Calculated properties

When CeLuPaO6 (P-3m1) is calculated with r2SCAN+U, the shear elastic modulus is 67 GPa and the Young's modulus E is 178 GPa.
We ran HSEsol on Li₂CdAl₂Te₅ (C2) and found that its net magnetization is 0.00 μ_B/atom.